{"compound": "Sc-Zr-In compound ScZr₂In₃", "space_group": "Cmmm, no. 65", "method": "DFT (PBEsol)", "heat of formation [eV per atom]": -0.42}